Formula & Symmetry & Functional & Result \\
\hline
Li2CsF3 & No. 139 & HSE & calculated E_g 9.26 eV \\
SbTe2Se3 & Pm & PET-OMAD-S (machine-learned potential) & θ_D from the mean sound velocity 155.0 K \\
SrCa3Te2S2 & Cmmm & PET-MAD-S 1.6 (machine-learned potential) & B_0 45 GPa \\
Ga2AlInS6 & No. 8 & rMS-RPBEl & mean atomic volume 20.9 Å³ per atom \\